First-principles data

- In2 La1 Zn1 (Cmcm, no. 63): r2SCAN meta-GGA CIE L* 82, CIE a* 0.00, b* (CIELAB color) 0.00, chroma C* 1